DFT results

| Crystal | Symmetry | Theory | net spin moment [μ_B/atom] |
|---|---|---|---|
| Sn3Ge2Br8 | P-3m1 | r²SCAN+rVV10 | 0.0 |
| Ni3O4 | Cmmm | PBE+U | 0.0 |